We ran PBEsol on an ordered alloy with Ti substituting for 1 of 16 W atoms in W [Im-3m] (uncharged W15Ti ordered cell, symmetry Pm-3m) and found that its mean lattice constant a (of the host's cell) is 3.150 Å.
When an ordered alloy with B substituting for 1 of 8 N atoms in TiN [Fm-3m] (neutral Ti8N7B cell of symmetry Fm-3m) is calculated with r2SCAN, the mean lattice constant a (of the host's cell) is 4.261 Å.
When an ordered alloy with Sc substituting for 1 of 16 Ru atoms in Ru [P63/mmc] (charge-neutral Ru15Sc cell with P-6m2 symmetry) is calculated with RPBE, the mean lattice constant a (of the host's cell) is 2.749 Å and the mean lattice constant c (of the host's cell) is 4.367 Å.
We ran r2SCAN on an ordered alloy with Mg substituting for 1 of 16 Cu atoms in Cu [Fm-3m] (Cu15Mg (charge state 0, space group Im-3m)) and found that its mean lattice constant a (of the host's cell) is 3.609 Å.